Computed values

Compound  Case  Method  Remark  Dissociation energy at 0 K [eV]
gas-phase dissociation InMe2(iPr-amd) → InMe2 + iPr-amd  iPr-amd: N,N'-diisopropylacetamidinato  PBE0-D3(BJ)//ωB97X-D3(BJ)  not checked against measurements  3.61
the gas-phase dissociation La(NH2)(OEt)2 → La(NH2)(OEt) + OEt  -  r²SCAN-D4//ωB97X-D3(BJ)  not checked against measurements; a structure keeps a stray imaginary mode  4.42
gas-phase dissociation MnCp(CO)(NH3) → Mn(CO)(NH3) + Cp  -  r²SCAN-D4//ωB97X-D3(BJ)  not checked against measurements; a ground state's spin is unsure  3.63
gas-phase dissociation BMe2(dmae) → BMe(dmae) + CH3  dmae: 2-dimethylaminoethoxo  CCSD(T)//ωB97X-D3(BJ)  not checked against measurements  4.11